Calculated properties

α-cristobalite SiO2(101) surface with a single-silanol density of 4.9 nm⁻², reaction OH* + aniline → NHPh* + H2O, 1.63 nm² of surface per supercell by rev-vdW-DF2//r2SCAN+rVV10 (remark: r2SCAN+rVV10 missed its lab check on barriers) → E_TS − E_IS, with the adsorbed state as initial state (IS) 1.65 eV, transition-state energy referenced to the reactants at infinite separation 0.88 eV
clean Si(001)-(2×1) surface with rebonded SB step edges, reaction BH3(g) → BH2* + H* (dissociative adsorption) at the two atoms of the upper terrace's last dimer (bare Si and bare Si), slab model with a 4.73 nm² lateral cell by HSE06-D3(BJ)//r2SCAN+rVV10 (remark: r2SCAN+rVV10 missed its lab check on barriers; the steps were kept buckled, though a level form with spins is lower in some methods) → surface reaction barrier from the adsorbed reactant, E_act 0.10 eV, apparent barrier referenced to separated reactants -2.02 eV, reverse activation energy 0.01 eV